1. Ni2 O14 P4 Si1 (C2/c): r²SCAN+U hole mass (along b) 4.2 m_e, hole mass (along a) 10 m_e
2. Ir1 Mn3 Nb2 (C2/m): r2SCAN meta-GGA net magnetic moment 0.00 μB/atom